{"compound": "wurtzite GaN (0001) slab model (space group P63mc, 10 cation layers, no substrate)", "system": "2×2 slab, positive and negative faces covered with OH⁻ and H⁺, respectively, at 3 per 35 Å² each", "method": "PBEsol on r²SCAN+rVV10 geometries", "remark": "not checked against measurements", "surface energy (mean of both faces, relative to the crystal and free H2O at 0 K) [J/m2]": 0.20, "energy relative to the bulk wurtzite (P63mc) phase and free H2O at 0 K [meV per cation]": 21.8, "energy change from the bare film (per pair of charges put on the faces, taking up H2O, negative if favorable) [eV]": -4.301}